Calculated properties

With DFT-HSE06, we obtain for substitutional La on the Mo site (La_Mo) in 2H-molybdenum disulfide in P6₃/mmc, No. 194 (remark: the carriers may be the host's own; not converged with the cell's size; less sure for a partly filled d or f shell; not checked against measurements) a (0/−) acceptor level above the valence band of 0.31 eV, a (0/−) acceptor level below the conduction band of 1.14 eV, a (−/2−) double acceptor level above the valence band of 0.69 eV and a (−/2−) double acceptor level below the conduction band of 0.76 eV.